{"formula": "monoclinic ZrO2", "case": "Ni_Zr", "xc": "hybrid DFT (HSE06)", "remark": "a charge may not be stable; this method missed its lab check", "lowest stable charge state [e]": -3}
{"formula": "hexagonal La2O3", "sg": "P-3m1", "case": "F on O's site, on the 1a site with 6 La + 6 O neighbours at a mean 2.94 Å", "xc": "DD-RSH-CAM", "remark": "a further charge may be stable; this method missed its lab check", "lowest stable charge state [e]": 0.00}
{"formula": "CaF2", "sg": "Fm-3m", "case": "O on F's site", "xc": "hybrid DFT (HSE06)", "remark": "not checked against measurements", "lowest stable charge state [e]": -1}
{"formula": "cubic TiSrO3", "sg": "Pm-3m", "case": "Mg_Sr", "xc": "hybrid DFT (HSE06)", "lowest stable charge state [e]": 0.00}
{"formula": "GaSb", "case": "N_Sb", "xc": "DD-RSH-CAM", "remark": "a charge may not be stable", "lowest stable charge state [e]": -2}
{"formula": "bromellite (BeO)", "case": "Mg_i", "xc": "DD-RSH-CAM", "remark": "the carriers may be the host's own; a lower state may be missing; the guest may have taken a host atom's site; a further charge may be stable; this method missed its lab check", "lowest stable charge state [e]": 0.00}
{"formula": "AlSb", "case": "As_Al", "xc": "hybrid DFT (HSE06)", "lowest stable charge state [e]": 0.00}
{"formula": "tetragonal SnO", "case": "Mo_i", "xc": "hybrid DFT (HSE06)", "remark": "a lower state may be missing; this method missed its lab check", "lowest stable charge state [e]": 0.00}
{"formula": "Al7ScN8", "sg": "Cm", "case": "Be_Al, alloy with ordered site occupancy, 2a crystallographic site with 4 adjacent nitrogen atoms, 1.91 Å away on average", "xc": "DD-RSH-CAM", "remark": "this method missed its lab check", "lowest stable charge state [e]": -1}
{"formula": "2H-MoS2", "sg": "P6_3/mmc", "case": "Er_Mo", "xc": "r2SCAN+rVV10 with HSE06 band edges", "remark": "a charge may not be stable; this method missed its lab check", "lowest stable charge state [e]": -3}
{"formula": "zinc-blende BP", "case": "Mo_i", "xc": "r2SCAN with HSE06 band edges", "remark": "a lower state may be missing", "lowest stable charge state [e]": 0.00}
{"formula": "β-Ga2O3", "sg": "C2/m", "case": "Sr on Ga's site, on the 4i site with 6 O neighbours at a mean 2.00 Å", "xc": "hybrid DFT (HSE06)", "remark": "a lower state may be missing; a further charge may be stable; not checked against measurements", "lowest stable charge state [e]": -1}
{"formula": "In4AsP3", "sg": "P-43m", "case": "interstitial Mo, an ordered alloy", "xc": "hybrid DFT (HSE06)", "remark": "a lower state may be missing; this method missed its lab check", "lowest stable charge state [e]": 0.00}
{"formula": "sinoite (Si2ON2)", "case": "Zn_Si", "xc": "DD-RSH-CAM", "lowest stable charge state [e]": -2}
{"formula": "2H-WS2", "sg": "P6_3/mmc", "case": "Na_W", "xc": "r2SCAN+rVV10 with HSE06 band edges", "remark": "a charge may not be stable", "lowest stable charge state [e]": -3}
{"formula": "CuAu-I AlGaAs2", "case": "Zr_Ga, ordered phase of the alloy", "xc": "DD-RSH-CAM", "remark": "a charge may not be stable; this method missed its lab check", "lowest stable charge state [e]": -1}
{"formula": "C-type Y2O3", "case": "Ru_Y, Wyckoff 8a site, 6-fold coordinated by O, mean neighbour distance 2.28 Å", "xc": "DD-RSH-CAM", "remark": "a charge may not be stable; the carriers may be the host's own", "lowest stable charge state [e]": -5}
{"formula": "GaP", "case": "C_Ga", "xc": "DD-RSH-CAM", "remark": "a charge may not be stable; this method missed its lab check", "lowest stable charge state [e]": -2}
{"formula": "GaN", "case": "As_N", "xc": "r2SCAN with HSE06 band edges", "lowest stable charge state [e]": 0.00}
{"formula": "wurtzite CdS", "case": "Al_i", "xc": "hybrid DFT (HSE06)", "remark": "a further charge may be stable; a lower state may be missing; this method missed its lab check", "lowest stable charge state [e]": 0.00}
{"formula": "cristobalite-like GeSe2", "sg": "I-42d", "case": "W_Ge", "xc": "hybrid DFT (HSE06)", "remark": "a further charge may be stable", "lowest stable charge state [e]": -2}
{"formula": "InP", "case": "Cr_i", "xc": "DD-RSH-CAM", "remark": "a lower state may be missing; a further charge may be stable; this method missed its lab check", "lowest stable charge state [e]": 0.00}
{"formula": "ZnO", "case": "Pt_Zn", "xc": "r2SCAN with HSE06 band edges", "lowest stable charge state [e]": -1}
{"formula": "GeSi3", "sg": "P-4m2", "case": "Ca on Si's site, an ordered alloy, on the 2g site with 2 Si + 2 Ge neighbours at a mean 2.38 Å", "xc": "r2SCAN with HSE06 band edges", "remark": "a charge may not be stable; a further charge may be stable; this method missed its lab check", "lowest stable charge state [e]": -2}